Relaxed structures from a DFT study of a Ga vacancy near the interface of HfO2 on GaN(0001)

They can include metastable forms and reference structures, such as a clean host or a free molecule. Learned potentials proposed many of the starting structures, and made any amorphous part.

A periodic cell (Ga74H4Hf36N75O73, net moment 1 μB), relaxed in r2SCAN:
262
Lattice="11.4785 0 0 -0.4415 11.47 0 0.3635 -0.1144 23.3649" pbc="T T T"
N 6.721 0.407 0.084
N 8.948 2.588 0.071
N 5.782 3.352 0.08
N 2.567 3.962 0.108
N 10.982 4.715 0.143
N 4.899 6.359 0.106
N 1.837 7.015 0.123
N 10.251 7.865 0.098
N 0.996 10.242 0.109
N 0.566 1.571 0.176
N 6.999 8.623 0.207
N 4.167 9.333 0.214
N 8.014 5.624 0.265
N 9.328 10.914 0.325
N 3.67 0.961 0.364
Ga 4.374 4.549 0.708
Ga 0.56 8.418 0.692
Ga 8.815 9.066 0.715
Ga 8.484 0.833 0.778
Ga 10.733 2.9 0.803
Ga 7.549 3.774 0.771
Ga 1.266 5.254 0.786
Ga 9.84 6.099 0.818
Ga 5.841 10.067 0.837
Ga 2.799 10.579 0.758
Ga 5.394 1.606 0.872
Ga 2.245 2.186 0.882
Ga 6.631 6.846 0.933
Ga 3.558 7.588 0.871
Ga -0.338 11.369 0.984
N 8.473 0.749 2.749
N 7.581 3.8 2.747
N 4.448 4.556 2.713
N 0.518 8.378 2.701
N 8.887 9.123 2.719
N 5.382 1.523 2.804
N 2.27 2.24 2.821
N 10.681 2.989 2.78
N 1.361 5.305 2.754
N 9.783 6.088 2.774
N 6.669 6.839 2.842
N 3.582 7.603 2.807
N 5.83 9.961 2.795
N 2.733 10.651 2.756
N -0.372 11.401 2.881
Ga 6.718 0.258 3.422
Ga 3.611 0.964 3.399
Ga 8.908 2.521 3.402
Ga 5.803 3.318 3.383
Ga 2.698 4.042 3.388
Ga 11.089 4.787 3.4
Ga 8.027 5.572 3.417
Ga 4.892 6.317 3.415
Ga 1.801 7.09 3.388
Ga 10.229 7.881 3.373
Ga 7.136 8.651 3.398
Ga 4.061 9.401 3.392
Ga 0.985 10.125 3.416
Ga 9.312 10.898 3.406
Ga 0.507 1.734 3.456
N 5.814 3.29 5.34
N 2.708 4.045 5.35
N 10.222 7.871 5.349
N 6.71 0.224 5.367
N 3.607 0.975 5.354
N 0.502 1.746 5.4
N 8.907 2.513 5.37
N 11.098 4.802 5.369
N 8.024 5.575 5.371
N 4.917 6.335 5.369
N 1.818 7.096 5.361
N 7.142 8.634 5.356
N 4.052 9.387 5.359
N 0.956 10.145 5.373
N 9.331 10.912 5.364
Ga 8.47 0.724 6.01
Ga 5.378 1.494 5.964
Ga 2.28 2.252 5.979
Ga 10.665 3.028 6.029
Ga 7.581 3.789 5.99
Ga 4.478 4.545 5.968
Ga 1.382 5.311 5.997
Ga 9.789 6.09 6.005
Ga 6.694 6.856 5.984
Ga 3.587 7.61 5.979
Ga 0.497 8.369 6.007
Ga 8.9 9.136 6.017
Ga 5.82 9.905 5.985
Ga 2.723 10.661 5.983
Ga 11.099 11.422 5.994
N 5.388 1.472 7.907
N 2.284 2.253 7.928
N 7.588 3.785 7.945
N 4.49 4.537 7.908
N 6.696 6.863 7.942
N 5.814 9.893 7.937
N 2.716 10.659 7.932
N 11.542 -0.032 7.951
N 8.474 0.71 7.966
N 10.676 3.036 8.005
N 1.39 5.313 7.968
N 9.789 6.089 7.974
N 3.587 7.602 7.969
N 0.492 8.373 7.968
N 8.901 9.143 7.98
Ga 3.622 0.981 8.536
Ga 5.811 3.252 8.53
Ga 2.735 4.031 8.547
Ga 4.926 6.322 8.529
Ga 6.699 0.199 8.58
Ga 0.535 1.737 8.595
Ga 8.897 2.493 8.582
Ga 11.105 4.833 8.643
Ga 8.013 5.581 8.579
Ga 1.823 7.105 8.583
Ga 10.204 7.869 8.646
Ga 7.135 8.645 8.626
Ga 4.049 9.389 8.553
Ga 0.944 10.169 8.568
Ga 9.359 10.916 8.641
N 5.099 6.134 10.441
N 6.714 0.188 10.527
N 3.642 0.996 10.463
N 5.827 3.212 10.458
N 2.771 4.015 10.491
N 8 5.572 10.529
N 1.583 7.048 10.535
N 4.096 9.621 10.476
N 0.93 10.196 10.51
N 0.564 1.755 10.568
N 8.897 2.475 10.552
N 10.185 7.872 10.608
N 7.132 8.667 10.583
N 9.382 10.927 10.609
N 11.114 4.846 10.662
Ga 2.362 2.245 11.144
Ga 10.674 3.015 11.083
Ga 7.552 3.773 11.056
Ga 2.675 10.72 11.124
Ga 8.451 0.668 11.18
Ga 5.401 1.456 11.171
Ga 4.525 4.447 11.162
Ga 1.486 5.229 11.195
Ga 6.716 6.9 11.179
Ga 0.439 8.485 11.181
Ga 11.572 -0.016 11.276
Ga 9.714 6.109 11.318
Ga 5.821 9.926 11.302
Ga 8.885 9.16 11.358
O 10.593 2.807 12.93
O 7.506 3.688 12.919
H 8.845 9.244 12.905
O 2.487 11.049 12.889
O 5.362 1.277 12.972
O 2.492 2.393 13.024
O 4.807 4.214 12.975
O 2.09 5.293 12.969
O 6.361 6.914 12.981
O 0.544 8.637 13.034
O 0.327 0.093 13.137
O 8.306 0.624 13.092
O 9.208 6.247 13.073
O 5.657 9.957 13.13
O 3.26 8.081 13.368
Hf 8.807 2.485 13.914
Hf 1.594 7.101 13.893
Hf 0.692 1.941 14.008
Hf 6.462 5.133 14.1
Hf 3.914 0.842 14.192
Hf 5.051 8.06 14.184
Hf 3.365 4.37 14.388
Hf 1.243 10.188 14.366
O 4.697 6.046 14.617
Hf 6.868 11.097 14.629
O 11.428 5.986 14.696
Hf 9.444 6.209 15.018
O 6.764 9.039 15.001
O 8.933 4.128 15.052
O 1.88 0.823 15.168
O 1.487 3.431 15.205
O 3.087 10.479 15.202
O 10.451 1.86 15.371
O 7.747 1.73 15.523
O 3.978 2.548 15.47
O 2.407 5.938 15.457
O 1.398 8.29 15.537
O 5.57 0.41 15.559
O 7.429 6.348 15.582
O 6.019 4.117 15.777
O 11.318 10.195 15.804
O 8.532 10.738 15.865
O 9.679 7.962 16.233
O 4.284 8.404 16.177
Hf 0.685 4.971 16.328
Hf 10.687 0.191 16.683
Hf 6.004 2.245 16.712
Hf 7.807 8.855 16.653
Hf 9.356 3.159 16.908
O 9.959 5.27 16.865
Hf 4.205 10.413 16.881
Hf 2.965 7.161 17.025
Hf 2.509 2.223 17.055
Hf -0.021 8.607 17.183
O 6.241 10.194 17.164
O 4.645 5.876 17.313
O 2.423 4.354 17.371
Hf 6.676 5.486 17.424
O 0.828 1.215 17.551
O 7.526 3.47 17.592
O 11.375 3.615 17.608
O 0.677 6.595 17.559
O 3.542 0.532 17.724
O 6.889 7.523 17.919
O 2.028 8.917 17.901
O 9.784 1.455 18.048
O 4.426 2.847 18.11
O 10.63 10.227 18.202
O 6.11 0.939 18.358
O 8.203 9.594 18.674
Hf 3.824 4.748 18.795
O 8.413 5.812 18.82
Hf 10.397 5.641 18.86
O 4.421 9.866 18.874
O 3.066 6.738 19.085
O 10.368 7.675 19.14
Hf 11.518 2.274 19.192
Hf 6.387 10.591 19.182
O 2.128 2.713 19.323
O 5.864 4.872 19.253
Hf 4.32 1.165 19.63
O 10.063 3.737 19.636
Hf 7.94 7.61 19.706
Hf 2.847 8.961 19.733
Hf 9.641 10.498 19.961
O 11.395 0.585 20.322
O 8.358 0.195 20.441
O 6.445 8.938 20.444
O 2.343 10.751 20.369
O 5.542 2.53 20.695
O 1.347 5.127 20.704
O 5.708 0.082 20.76
O 1.334 7.912 20.842
O 3.891 4.717 20.955
O 9.029 8.779 21.032
O 10.064 5.912 21.08
O 3.996 7.937 21.134
Hf 6.149 4.436 21.157
O 6.905 6.475 21.173
O 11.168 9.884 21.248
O 2.957 1.508 21.348
O 11.67 2.867 21.292
O 7.927 3.442 21.274
Hf 10.827 7.852 21.305
Hf 2.136 3.359 21.423
Hf 2.621 6.451 21.396
Hf 7.085 1.363 21.509
Hf 1.431 -0.03 21.625
Hf 9.983 3.938 21.665
Hf 5.788 8.025 22.047
H 8.275 5.75 22.638
H 3.991 0.951 22.71
H 9.796 10.799 22.679

A periodic cell (Ga74H4Hf36N75O73, charge +4, net moment 1 μB), relaxed in r2SCAN:
262
Lattice="11.4785 0 0 -0.4415 11.47 0 0.3635 -0.1144 23.3649" pbc="T T T"
N 8.898 2.595 0.042
N 6.721 0.416 0.074
N 0.574 1.622 0.107
N 5.751 3.401 0.071
N 10.272 7.866 0.073
N 0.988 10.264 0.108
N 2.545 4 0.157
N 10.959 4.729 0.153
N 4.875 6.383 0.153
N 1.851 7.04 0.216
N 7.01 8.617 0.208
N 4.162 9.335 0.212
N 3.647 0.992 0.301
N 8.008 5.632 0.257
N 9.329 10.934 0.294
Ga 4.351 4.574 0.735
Ga 0.556 8.444 0.696
Ga 8.834 9.073 0.673
Ga 2.793 10.601 0.721
Ga 8.479 0.842 0.78
Ga 5.38 1.629 0.826
Ga 10.687 2.915 0.758
Ga 7.528 3.787 0.762
Ga 1.234 5.277 0.828
Ga 9.829 6.117 0.812
Ga 5.849 10.078 0.815
Ga 2.237 2.21 0.883
Ga 3.561 7.615 0.937
Ga -0.341 11.408 0.942
Ga 6.637 6.848 0.954
N 8.466 0.75 2.745
N 7.567 3.802 2.741
N 4.439 4.563 2.745
N 0.509 8.389 2.717
N 8.89 9.132 2.691
N 2.733 10.671 2.729
N 5.37 1.528 2.771
N 2.261 2.241 2.819
N 10.666 2.988 2.76
N 1.344 5.311 2.798
N 9.77 6.095 2.774
N 5.833 9.97 2.775
N -0.379 11.42 2.846
N 6.665 6.843 2.865
N 3.58 7.613 2.877
Ga 6.708 0.268 3.4
Ga 3.609 0.973 3.387
Ga 0.493 1.74 3.439
Ga 8.894 2.522 3.384
Ga 5.797 3.31 3.369
Ga 2.685 4.036 3.375
Ga 11.061 4.78 3.384
Ga 8.023 5.563 3.406
Ga 4.898 6.312 3.425
Ga 1.779 7.098 3.385
Ga 10.212 7.89 3.352
Ga 7.144 8.668 3.368
Ga 4.067 9.438 3.364
Ga 0.981 10.15 3.374
Ga 9.313 10.902 3.38
N 5.806 3.274 5.342
N 10.198 7.865 5.34
N 7.147 8.641 5.341
N 4.063 9.42 5.336
N 0.955 10.151 5.343
N 9.332 10.904 5.35
N 6.703 0.222 5.357
N 3.604 0.978 5.358
N 0.498 1.738 5.396
N 8.884 2.507 5.361
N 2.697 4.024 5.357
N 11.079 4.786 5.376
N 8.023 5.553 5.372
N 4.926 6.319 5.432
N 1.801 7.086 5.419
Ga 4.462 4.492 5.934
Ga 1.362 5.259 5.941
Ga 6.745 6.868 5.93
Ga 3.598 7.656 5.858
Ga 0.452 8.403 5.94
Ga 8.467 0.712 5.983
Ga 5.379 1.481 5.967
Ga 2.269 2.234 5.98
Ga 10.64 2.999 5.999
Ga 7.564 3.772 5.993
Ga 9.778 6.086 5.987
Ga 8.895 9.141 6.014
Ga 5.834 9.907 5.972
Ga 2.714 10.664 5.96
Ga 11.094 11.412 5.974
N 8.477 0.682 7.944
N 5.39 1.464 7.926
N 4.464 4.522 7.943
N 6.715 6.859 7.949
N 3.602 7.625 7.918
N 5.838 9.862 7.934
N 2.708 10.627 7.911
N 11.114 11.395 7.94
N 2.282 2.25 7.955
N 10.646 2.993 7.977
N 7.545 3.767 7.969
N 1.38 5.273 8.036
N 9.766 6.078 7.964
N 0.472 8.364 7.957
N 8.906 9.121 7.992
Ga 4.943 6.32 8.106
Ga 1.818 7.094 8.13
Ga 3.62 0.939 8.507
Ga 4.069 9.413 8.535
Ga 6.715 0.172 8.561
Ga 0.511 1.699 8.552
Ga 8.861 2.459 8.561
Ga 5.777 3.238 8.584
Ga 2.741 3.999 8.608
Ga 11.035 4.779 8.568
Ga 7.998 5.552 8.583
Ga 0.955 10.142 8.588
Ga 9.366 10.904 8.626
Ga 10.197 7.845 8.65
Ga 7.152 8.628 8.664
N 3.636 0.91 10.422
N 6.74 0.12 10.51
N 0.517 1.684 10.517
N 8.824 2.433 10.531
N 5.725 3.208 10.537
N 8.008 5.52 10.516
N 4.152 9.608 10.46
N 0.961 10.066 10.537
N 2.733 3.991 10.635
N 11.022 4.728 10.581
N 10.209 7.819 10.618
N 7.205 8.624 10.636
N 9.41 10.932 10.601
N 4.537 6.353 10.864
N 3.806 7.173 10.887
Ga 10.601 2.9 11.043
Ga 5.405 1.34 11.116
Ga 2.297 2.087 11.078
Ga 7.499 3.741 11.058
Ga 1.299 5.101 11.059
Ga 8.447 0.639 11.199
Ga 2.699 10.639 11.154
Ga 9.768 6.031 11.273
Ga 0.384 8.426 11.34
Ga 8.965 9.209 11.349
Ga 5.864 9.87 11.322
Ga 11.161 11.393 11.299
Ga 7.314 6.965 11.548
Ga 4.388 3.969 11.642
O 1.346 6.756 11.749
O 5.375 1.354 12.918
O 2.532 2.123 12.894
O 10.565 2.829 12.895
O 7.418 3.655 12.897
O 8.903 6.388 12.94
O 6.2 6.805 12.926
H 8.923 9.264 12.903
O 2.595 10.93 12.927
O 0.386 0.131 13.132
O 8.316 0.643 13.111
O 0.487 8.798 13.149
O 5.719 9.952 13.141
O 4.638 4.346 13.356
O 3.32 7.999 13.37
Hf 8.797 2.506 13.911
Hf 1.583 7.209 13.87
Hf 0.751 2.046 13.952
Hf 3.956 0.864 14.136
Hf 6.651 5.166 14.177
Hf 5.071 8.094 14.254
Hf 1.232 10.287 14.419
O 11.418 5.991 14.46
Hf 6.954 11.013 14.648
O 1.544 3.715 14.693
O 8.717 4.269 14.934
O 5.015 6.216 14.905
Hf 9.484 6.325 14.976
O 6.846 8.971 14.987
O 1.892 0.979 15.229
O 3.076 10.598 15.294
O 10.456 1.984 15.351
Hf 3.875 4.516 15.358
O 2.45 6.033 15.362
O 5.699 0.347 15.533
O 1.393 8.371 15.525
O 7.826 1.817 15.605
O 4.116 2.373 15.635
O 7.524 6.432 15.701
O 5.946 4.103 15.799
O -0.141 10.304 15.853
O 8.55 10.709 15.893
Hf 0.702 4.889 16.113
O 9.72 7.978 16.209
O 4.241 8.435 16.218
Hf 10.605 0.237 16.678
O 10.026 5.285 16.657
Hf 7.753 8.661 16.726
Hf 6.066 2.137 16.78
Hf 9.308 3.206 16.863
Hf 4.288 10.398 16.906
O 2.485 4.064 17.014
Hf 2.563 1.923 17.08
Hf 2.851 7.203 17.06
O 4.408 5.604 17.186
Hf -0.011 8.668 17.201
O 6.315 10.091 17.174
O 0.747 6.523 17.358
O 11.356 3.671 17.524
Hf 6.585 5.476 17.509
O 0.804 1.226 17.633
O 7.482 3.51 17.614
O 3.505 0.341 17.883
O 9.743 1.564 18.011
O 6.698 7.462 18.044
O 1.966 8.889 17.984
O 10.581 10.28 18.169
O 6.11 0.807 18.317
O 4.328 2.681 18.252
O 8.469 5.904 18.596
Hf 10.454 5.683 18.683
O 8.249 9.42 18.691
Hf 3.608 4.571 18.845
O 4.48 9.791 18.892
O 2.994 6.609 19.039
O 10.677 7.687 19.056
Hf 11.467 2.367 19.183
O 5.697 4.842 19.247
Hf 6.457 10.46 19.206
O 1.904 3.255 19.381
O 10.043 3.862 19.554
Hf 4.38 0.982 19.742
Hf 7.947 7.502 19.826
Hf 2.885 8.926 19.787
Hf 9.7 10.454 19.955
O 11.449 0.592 20.271
O 8.425 0.138 20.391
O 6.522 8.883 20.519
O 2.537 10.728 20.52
O 5.58 2.414 20.739
O 5.831 -0.019 20.785
O 9.871 6.022 20.93
O 1.462 7.953 20.948
O 3.786 4.651 20.985
O 9.127 8.704 20.994
O 2.836 1.605 21.127
O 1.175 5.284 21.079
O 4.068 7.853 21.07
O 7.905 3.446 21.223
Hf 6.065 4.346 21.169
O 6.861 6.376 21.194
O 11.244 9.852 21.186
O 11.49 2.878 21.274
Hf 10.932 7.79 21.271
Hf 7.188 1.314 21.499
Hf 1.947 3.411 21.53
Hf 2.674 6.434 21.541
Hf 1.451 -0.031 21.587
Hf 9.898 4.046 21.6
Hf 5.776 7.989 22.099
H 8.219 5.773 22.639
H 9.776 10.849 22.646
H 3.982 0.996 22.652

A periodic cell (Ga74H4Hf36N75O73, charge +2, net moment 1 μB), relaxed in r2SCAN:
262
Lattice="11.4785 0 0 -0.4415 11.47 0 0.3635 -0.1144 23.3649" pbc="T T T"
N 8.9 2.6 0.04
N 6.719 0.428 0.077
N 0.573 1.627 0.116
N 5.757 3.412 0.062
N 2.546 4.009 0.141
N 10.952 4.734 0.141
N 4.87 6.397 0.143
N 10.267 7.874 0.082
N 0.988 10.27 0.111
N 1.843 7.047 0.203
N 7.008 8.633 0.207
N 4.158 9.35 0.203
N 3.644 1.005 0.302
N 8.002 5.644 0.261
N 9.325 10.942 0.298
Ga 4.351 4.585 0.729
Ga 0.552 8.451 0.707
Ga 8.83 9.082 0.684
Ga 2.79 10.614 0.73
Ga 8.476 0.851 0.788
Ga 5.377 1.644 0.828
Ga 10.686 2.922 0.763
Ga 7.531 3.797 0.764
Ga 1.23 5.281 0.82
Ga 9.822 6.12 0.814
Ga 5.842 10.09 0.82
Ga 2.232 2.224 0.887
Ga 3.553 7.628 0.927
Ga -0.343 11.416 0.946
Ga 6.633 6.859 0.952
N 8.453 0.763 2.747
N 7.552 3.812 2.742
N 4.423 4.575 2.729
N 0.497 8.399 2.715
N 8.876 9.143 2.696
N 2.717 10.684 2.728
N 5.355 1.545 2.77
N 2.248 2.257 2.822
N 10.653 3 2.762
N 1.331 5.319 2.787
N 9.758 6.102 2.774
N 5.817 9.984 2.773
N -0.391 11.431 2.849
N 6.653 6.856 2.854
N 3.562 7.627 2.854
Ga 6.691 0.283 3.407
Ga 3.594 0.985 3.398
Ga 0.481 1.752 3.449
Ga 8.879 2.535 3.395
Ga 5.777 3.329 3.381
Ga 2.675 4.053 3.391
Ga 11.052 4.792 3.396
Ga 8.005 5.577 3.414
Ga 4.879 6.327 3.421
Ga 1.768 7.108 3.393
Ga 10.2 7.899 3.36
Ga 7.126 8.679 3.38
Ga 4.048 9.446 3.371
Ga 0.967 10.158 3.389
Ga 9.299 10.914 3.389
N 5.771 3.3 5.347
N 10.18 7.875 5.339
N 7.12 8.655 5.34
N 4.032 9.428 5.322
N 0.93 10.157 5.35
N 6.676 0.245 5.354
N 3.578 0.987 5.359
N 0.475 1.751 5.401
N 8.862 2.521 5.366
N 2.679 4.046 5.368
N 11.059 4.8 5.381
N 7.995 5.567 5.371
N 4.899 6.337 5.383
N 1.777 7.098 5.4
N 9.309 10.92 5.35
Ga 6.692 6.876 5.948
Ga 3.582 7.66 5.89
Ga 8.44 0.724 5.996
Ga 5.348 1.504 5.98
Ga 2.25 2.25 5.994
Ga 10.618 3.014 6.015
Ga 7.533 3.786 6.001
Ga 4.443 4.545 5.977
Ga 1.342 5.283 5.966
Ga 9.749 6.099 5.994
Ga 0.435 8.405 5.963
Ga 8.872 9.151 6.012
Ga 5.793 9.925 5.974
Ga 2.693 10.667 5.983
Ga 11.072 11.421 5.991
N 5.349 1.493 7.93
N 6.684 6.877 7.92
N 3.563 7.655 7.877
N 5.786 9.898 7.909
N 2.669 10.637 7.917
N 8.446 0.695 7.951
N 2.248 2.262 7.958
N 10.614 3.009 7.988
N 7.507 3.774 7.972
N 4.431 4.572 7.959
N 9.731 6.09 7.964
N 0.436 8.364 7.977
N 8.891 9.137 7.978
N 11.08 11.406 7.95
N 1.341 5.294 8.053
Ga 1.808 7.118 8.189
Ga 4.897 6.391 8.325
Ga 3.584 0.939 8.527
Ga 6.669 0.191 8.572
Ga 0.479 1.709 8.569
Ga 8.826 2.471 8.577
Ga 5.726 3.27 8.601
Ga 2.71 4.011 8.621
Ga 10.992 4.799 8.601
Ga 7.96 5.566 8.566
Ga 7.112 8.675 8.599
Ga 4.033 9.427 8.643
Ga 0.926 10.15 8.611
Ga 9.333 10.912 8.646
Ga 10.156 7.85 8.68
N 3.59 0.901 10.433
N 4.952 6.543 10.373
N 6.699 0.166 10.507
N 0.46 1.675 10.531
N 8.789 2.451 10.544
N 7.919 5.536 10.515
N 7.132 8.694 10.547
N 4.056 9.403 10.505
N 5.657 3.249 10.562
N 2.63 3.94 10.637
N 10.94 4.767 10.604
N 0.913 10.067 10.555
N 9.358 10.913 10.62
N 10.139 7.811 10.653
Ga 1.245 5.131 11.037
N 4.041 6.185 11.017
Ga 5.347 1.364 11.114
Ga 2.255 2.052 11.082
Ga 10.569 2.925 11.055
Ga 7.443 3.741 11.075
Ga 2.735 10.546 11.128
Ga 8.4 0.639 11.193
Ga 6.829 6.957 11.169
Ga 5.704 9.89 11.239
Ga 11.118 11.375 11.307
Ga 9.619 6.057 11.354
Ga 0.333 8.425 11.352
Ga 8.849 9.171 11.353
Ga 4.29 4.054 11.642
O 1.321 6.776 11.744
O 5.392 1.329 12.923
O 2.529 2.111 12.9
O 10.576 2.818 12.91
O 7.451 3.648 12.924
O 6.319 6.86 12.894
H 8.825 9.215 12.907
O 2.589 10.933 12.912
O 0.381 0.107 13.147
O 8.329 0.639 13.113
O 8.985 6.159 13.113
O 5.757 9.95 13.11
O 0.481 8.771 13.172
O 4.657 4.321 13.364
O 3.331 8.009 13.393
Hf 1.617 7.189 13.85
Hf 8.818 2.49 13.923
Hf 0.758 2.023 13.956
Hf 3.957 0.859 14.116
Hf 6.771 5.245 14.128
Hf 5.118 8.105 14.171
Hf 1.258 10.265 14.395
O 0.019 5.963 14.521
Hf 6.961 10.994 14.612
O 1.556 3.67 14.725
O 5.115 6.231 14.87
O 8.804 4.207 15.011
Hf 9.569 6.263 15.035
O 6.859 8.962 14.99
O 1.912 0.968 15.238
Hf 3.981 4.521 15.333
O 2.524 6.017 15.347
O 3.095 10.588 15.28
O 10.472 1.908 15.354
O 5.722 0.329 15.527
O 1.432 8.34 15.53
O 7.851 1.783 15.62
O 4.161 2.373 15.634
O 7.598 6.419 15.732
O 6.032 4.112 15.777
O -0.1 10.277 15.857
O 8.574 10.673 15.887
Hf 0.782 4.862 16.143
O 9.767 7.963 16.25
O 4.284 8.433 16.195
Hf 10.635 0.202 16.667
O 10.091 5.237 16.744
Hf 7.793 8.67 16.706
Hf 6.11 2.138 16.753
Hf 9.364 3.174 16.882
Hf 4.311 10.386 16.879
O 2.572 4.083 17.016
Hf 2.905 7.21 17.021
Hf 2.579 1.934 17.065
O 4.491 5.623 17.173
Hf 0.035 8.657 17.197
O 6.335 10.088 17.178
O 11.461 3.527 17.429
O 0.787 6.514 17.39
Hf 6.646 5.468 17.483
O 7.532 3.505 17.627
O 0.868 1.137 17.666
O 3.555 0.361 17.854
O 9.789 1.511 18.03
O 6.732 7.467 18.032
O 2.02 8.897 17.961
O 10.61 10.251 18.177
O 6.165 0.833 18.326
O 4.365 2.686 18.26
O 8.506 5.924 18.632
Hf 10.494 5.725 18.715
O 8.264 9.433 18.695
Hf 3.67 4.589 18.823
O 4.499 9.822 18.892
O 3.048 6.624 19.018
O 10.721 7.708 19.089
Hf 11.52 2.331 19.156
O 5.745 4.848 19.243
Hf 6.478 10.481 19.192
O 1.946 3.246 19.358
O 10.113 3.86 19.5
Hf 4.412 0.994 19.712
Hf 7.934 7.525 19.811
Hf 2.915 8.921 19.766
Hf 9.719 10.451 19.951
O 11.471 0.583 20.282
O 8.448 0.142 20.405
O 6.519 8.902 20.518
O 2.535 10.717 20.504
O 5.604 2.425 20.736
O 5.847 -0.006 20.783
O 1.48 7.954 20.935
O 3.819 4.659 20.974
O 1.208 5.279 21.049
O 9.931 6.002 20.951
O 9.136 8.699 20.991
O 2.864 1.597 21.122
O 4.083 7.854 21.067
O 7.94 3.455 21.206
Hf 6.094 4.355 21.158
O 6.874 6.394 21.198
O 11.248 9.855 21.208
O 11.531 2.873 21.256
Hf 10.948 7.801 21.282
Hf 7.203 1.319 21.498
Hf 1.988 3.411 21.497
Hf 2.69 6.439 21.536
Hf 1.471 -0.037 21.588
Hf 9.937 4.032 21.573
Hf 5.786 8.004 22.101
H 8.229 5.771 22.638
H 9.77 10.857 22.65
H 3.98 1.008 22.652
